triclinic KCdGeAs2 (P-1) | DD-RSH-CAM with spin-orbit coupling | theoretical Eg^dir − Eg (DD-RSH-CAM) 0.13 eV
trigonal Li2CdO2 (P-3m1) | DD-RSH-CAM with spin-orbit coupling | theoretical Eg^dir − Eg (DD-RSH-CAM) 0.30 eV
Ba2CaMgAl2F14 (C2/c) | DD-RSH-CAM with spin-orbit coupling | theoretical Eg^dir − Eg (DD-RSH-CAM) 0.00 eV
triclinic diphosphorus tetrachloride (P2Cl4) (P-1) | DD-RSH-CAM | theoretical Eg^dir − Eg (DD-RSH-CAM) 0.22 eV
orthorhombic yttrium scandate (YScO3) (Pnma) | DD-RSH-CAM with spin-orbit coupling | theoretical Eg^dir − Eg (DD-RSH-CAM) 0.07 eV
monoclinic indium vanadate (C2/m) | DD-RSH-CAM with spin-orbit coupling | theoretical Eg^dir − Eg (DD-RSH-CAM) 0.10 eV
monoclinic Ca4CdO5 (C2/m) | DD-RSH-CAM with spin-orbit coupling | theoretical Eg^dir − Eg (DD-RSH-CAM) 0.16 eV